With r2SCAN, we obtain for Zr4Hf2C3N3 [No. 8] a formation enthalpy of -1.57 eV per atom.